DFT results

When Al4SiGe3P4 (Cm) (+1% biaxial strain in the (001) plane) is calculated with r²SCAN (remark: doubtful), the mean electronic relative permittivity is 9.660 and the long-wavelength refractive index (mean over directions) is 3.108.
When tetragonal CaCsCl3 (P4/mbm, #127) is calculated with r²SCAN, the mean electronic relative permittivity is 2.627, the long-wavelength refractive index (mean over directions) is 1.621 and the birefringence (extraordinary less ordinary index) is 0.001. Measurements on CaCsCl3 (Pm-3m) find a refractive index of 1.603 (at 589 nm).
When MgPb4SSe4 (R3m) is calculated with GGA-PBEsol (remark: doubtful), the mean electronic relative permittivity is 8.002 and the long-wavelength refractive index (mean over directions) is 2.829.
When trigonal HgAcO6I (P312, #149) (+3% biaxial (10-10) strain at constant perpendicular cell length) is calculated with GGA-PBEsol (remark: doubtful), the mean electronic relative permittivity is 4.273 and the long-wavelength refractive index (mean over directions) is 2.067.